crystal  system  functional  remark  lower-bound estimate of the decadic logarithm of the uptake-rate ratio of TiN(100) to Si3N4 at 150 °C  lower-bound estimate of the decadic logarithm of the uptake-rate ratio of TiN(100) to Si3N4 at 250 °C  lower-bound estimate of the decadic logarithm of the uptake-rate ratio of TiN(100) to Si3N4 at 350 °C  upper-bound log10 uptake-rate ratio TiN(100)/Si3N4 at 150 °C  upper-bound log10 uptake-rate ratio TiN(100)/Si3N4 at 250 °C  upper-bound log10 uptake-rate ratio TiN(100)/Si3N4 at 350 °C
TiN(100) (bare) vs. a-Si3N4 (NH2: 4.3 nm⁻², NH: 4.3 nm⁻²)  initial uptake of (2,4-dimethylpentadienyl)(ethylcyclopentadienyl)ruthenium after the inhibitor butanethiol (100 Pa; a layer with a one-molecule gap in each cell wherever it stays), precursor pressure of 10 Pa  transition-state theory on optB88-vdW//r²SCAN+rVV10 (no better than guessing on published processes)  r2SCAN+rVV10 missed its lab check on sticking probabilities; first steps on ideal surfaces, not a film's selectivity; one patch of a glass that a learned potential made; the limits are for a further step that takes 1 s or no time; the slab has a lower form; this approach missed its lab check on selectivity; uptake on Si3N4 may be too low; uptake on TiN(100) may be too low  -66.9  -48.2  -41.4  -52.3  -43.0  -37.1